OH-terminated amorphous SiO2 (4.1 OH nm⁻²), reaction [C2H2N3]* + HfCl4 → Cl* + [C2H2N3]HfCl3 at a full inhibitor layer of 1,2,4-triazole (bound by triazole + OH* → C2H2N3* + H2O; 3.4 per nm²), at a gas pressure of 10 Pa, in a 1.45 nm² simulation cell by transition-state theory on HSE06-D3(BJ)//r2SCAN+rVV10 (remark: not checked against measurements; one patch of a glass that a learned potential made; the slab has a lower form; with estimated vibrations) => activation energy from the local Arrhenius slope for gaseous product desorption at 250 °C 1.00 eV, log10 of the rate coefficient for desorption of the gaseous product in s⁻¹ at 250 °C 9.5